Simulation summary

Q: What does r2SCAN give for the (100) surface plane of InLa3O3 (space group C2/m, No. 12) (outermost layer O, subsurface In)?
A: The workfunction is 2.96 eV.

Q: What does r2SCAN give for the (10-10) surface plane of Ba2La3Si7 (space group P-62m, No. 189) (outermost layer Si, subsurface Ba)?
A: The workfunction is 3.13 eV.

Task: estimate the r2SCAN result for the (101) surface of Ta5B2P (space group I4/mcm) (ending in half a plane of P over Ta).
Answer: workfunction 4.09 eV

Q: What does r2SCAN give for the (001) surface plane of Ge4LaMn4Y (space group P4/mmm, No. 123) (outermost layer Ge, subsurface 2 Mn)?
A: The workfunction is 4.96 eV.

Task: estimate the r2SCAN result for the (001) surface plane of BNTi2 (space group Cmcm, No. 63) (outermost layer BNTi2, subsurface BNTi2).
Answer: workfunction 3.41 eV

Q: What does r2SCAN give for the (100) surface plane of Al8Au4SiSr (space group P4mm, No. 99) (outermost layer Au2Al4Si, subsurface SrAu2Al4)?
A: The workfunction is 4.62 eV.

Q: What does r2SCAN give for the (110) surface plane of Al4Ir5Mn (space group P4/mmm, No. 123) (outermost layer Al4Ir5Mn, subsurface Al4Ir5Mn)?
A: The workfunction is 5.04 eV.

Q: What does r2SCAN give for the (111) surface of Ti2C (space group Fd-3m) (ending in C over 4 Ti)?
A: The workfunction is 5.01 eV.

Task: estimate the r2SCAN result for the (001) surface of TaNbSi2As2 (space group P4mm) (ending in As over Nb).
Answer: workfunction 5.15 eV

Task: estimate the r2SCAN result for the (111) surface plane of CZn3Zr3 (space group Fd-3m, No. 227) (outermost layer Zn, subsurface 3 Zr).
Answer: workfunction 3.65 eV

Q: What does r2SCAN give for the (0001) surface of Sr3Cr2O8 (space group R-3m) (ending in Sr over 3 O)?
A: The workfunction is 1.83 eV.

Q: What does r2SCAN give for the (110) surface of EuSn3 (space group Pm-3m) (ending in 2 Sn over EuSn)?
A: The workfunction is 4.19 eV.

Task: estimate the r2SCAN result for the (110) surface plane of Ni7Pt (space group Fm-3m, No. 225) (outermost layer 4 Ni, subsurface Ni3Pt).
Answer: workfunction 4.36 eV

Q: What does r2SCAN give for the (101) surface plane of Cu2ScSi2 (space group I4/mmm, No. 139) (outermost layer Cu, subsurface Si)?
A: The workfunction is 4.84 eV.

Q: What does r2SCAN give for the (001) surface plane of τ7-Al3Fe2Si3 (outermost layer half a plane of Si, subsurface Si)?
A: The workfunction is 4.52 eV.

Q: What does r2SCAN give for the (0001) surface of La5Pb3 (space group P63/mcm) (ending in 2 La over La3Pb3)?
A: The workfunction is 2.33 eV.